{"compound": "a-SiO2 slab with 4.1 surface OH per nm²", "system": "reaction O-H* + MoCp2H2 → O-MoH(C5H5)2* + H2 (MoCp2H2 = bis(cyclopentadienyl)dihydridomolybdenum) at a full inhibitor layer of bis(dimethylamino)dimethylsilane (bound by SiMe2(NMe2)2 + H* → SiC4H12N* + C2H7N; 2.1 per nm²), 10 Pa gas pressure, 1.45 nm² cell", "method": "transition-state theory on HSE06-D3(BJ)//r²SCAN+rVV10", "remark": "not checked against measurements; one patch of a glass that a learned potential made; the separated products may be too high; the slab has a lower form; with estimated vibrations", "Ea,des of the gaseous product at 250 °C (Arrhenius) [eV]": 0.08, "log10 k_des (k_des in s⁻¹) for the gaseous product at 250 °C": 11.5}